{"formula": "Mo3VTeSSe6", "sg": "Pm", "xc": "LDA", "remark": "doubtful: it includes the strain energy of another functional's geometry", "ΔH_mix relative to Mo3VS2Se6 (Pm) and Mo3VTe2Se6 (Pm) [meV atom⁻¹]": -5.758}